First-principles data

## beryllium zinc sulfide BeZn3S4 (space group I-42m)
HSE06 results
frequency of the lowest Γ-point optical mode (negative values denote imaginary frequencies): 104.9 cm⁻¹

## ordered Hf0.5Zr1.5GeN (space group P3m1)
PBEsol results
frequency of the lowest Γ-point optical mode (negative values denote imaginary frequencies): 74.97 cm⁻¹
basal-plane resistivity due to electron-phonon scattering at 300 K: 15.11 uOhm cm
300 K lattice-scattering resistivity along c: 36.73 uOhm cm
total EPC strength λ: 0.513
electron mean free path at 300 K: 6.162 nm

## Cu-Al compound Cu2Al3 (space group P-3m1), +2% uniaxial strain along [11-20], other dimensions held
EAM (force field) results
frequency of the lowest Γ-point optical mode (negative values denote imaginary frequencies): 170.8 cm⁻¹

## Ta-In compound Ta3In (space group P4/mmm)
HSE06 results
frequency of the lowest Γ-point optical mode (negative values denote imaginary frequencies): 112.3 cm⁻¹

## HfPt2Te6 (space group R-3)
rev-vdW-DF2 results
frequency of the lowest Γ-point optical mode (negative values denote imaginary frequencies): -54.21 cm⁻¹

## ordered NaIn0.5Ga0.5H2 (space group Amm2), +2.4% uniaxial strain along [001], other dimensions held
PET-OMat-S (machine-learned potential) results
frequency of the lowest Γ-point optical mode (negative values denote imaginary frequencies): 46.21 cm⁻¹

## potassium lithium palladium chloride KLiPdCl6 (space group P312), -1.6% biaxial strain in the (11-20) plane
PBEsol results
frequency of the lowest Γ-point optical mode (negative values denote imaginary frequencies): 36.12 cm⁻¹
⟨ε∞⟩: 3.644
zero-frequency electronic refractive index (directional average): 1.909

## Au-Cu-Ag compound AuCu4Ag (space group F-43m), on the lattice of AuCu4In
HSE06 results
frequency of the lowest Γ-point optical mode (negative values denote imaginary frequencies): 50.22 cm⁻¹